Simulation summary

MoWVSnS8 in Cm by HSE06+D3(BJ) (remark: doubtful: it includes the strain energy of another functional's geometry) → energy of mixing ΔE_mix (reference states: W2VSnS8 and Mo2VSnS8, both in space group Imm2) -1.556 meV/atom